First-principles data

Zn₃Ni₂IrZr₃ (#189) was studied in r2SCAN, where its E_f equals -0.50 eV/atom.
Within PBEsol, Ga₂V₃HfN₂ (#156) (remark: without LO-TO splitting) is found to have a highest phonon wavenumber at q = 0 (without LO–TO splitting) of 620 1/cm.
Within HSE06, PbMg₂GeAs₄ (#82) is found to have an E_f of -0.29 eV/atom.
Cd4MgS5 (R3m) was studied in r2SCAN (remark: without LO-TO splitting), where its highest phonon wavenumber at q = 0 (without LO–TO splitting) equals 372 1/cm.
PbCd2SSe2 (P-3m1) was studied in PET-MAD-S 1.6 (machine-learned potential), where its elastic constant C44 equals 30.33 GPa, its Voigt-Reuss-Hill Poisson ratio ν_VRH equals 0.316, its longitudinal sound velocity vl (polycrystalline) equals 3.689 km s⁻¹, its transverse wave speed cT in a polycrystalline solid equals 1.913 km s⁻¹ and its θD from the mean sound velocity equals 221.0 K.
CdBiAs (P3m1) was studied in r²SCAN+SOC, where its D(E) averaged from about 0.4 eV below to about 0.4 eV above EF equals 0.421 states/eV per atom.
Within PBEsol, Cs6Au2IBr3 (C2) is found to have an average volume per atom of 47.6 A^3/atom.
RhNaSe₂ (#160) was studied in r2SCAN, where its electron effective mass m* equals 0.30 m_e.
Within r2SCAN, Ga₇NP₃As₃ (#160) is found to have an E_f of -0.37 eV/atom.
Within PBEsol, zinc-blende beryllium sulfide ((111) plane strained biaxially by -1%) is found to have an average volume per atom of 13.9 A^3/atom.
Ta₄N₃ (#139) (+2.4% [001] uniaxial strain, lateral dimensions fixed) was studied in PET-OMat-S (machine-learned potential), where its frequency of the lowest Γ-point optical mode (negative values denote imaginary frequencies) equals 82.16 1/cm.
MgBa₂SeO₆ (#225) (keeping the Ba₂MgTeO₆ lattice) was studied in HSE06, where its theoretical minimum direct band gap equals 2.414 eV.
Ga₃Al₃InP₄Sb₃ (#8) ((001) plane strained biaxially by -1.5%) was studied in optB88-vdW, where its theoretical minimum direct band gap equals 0.363 eV.
Within SevenNet-0 (machine-learned potential), ordered BaPdTe₀.₅Se₀.₅ (#12) is found to have an average volume per atom of 28.6 A^3/atom.
TaMoRhPt (Pmmm) was studied in PET-OMat-S (machine-learned potential) (remark: without LO-TO splitting), where its highest phonon wavenumber at q = 0 (without LO–TO splitting) equals 201 1/cm.
Within r2SCAN, Zr2N (I41/amd) is found to have a frequency of the lowest Γ-point optical mode (negative values denote imaginary frequencies) of 159.8 1/cm.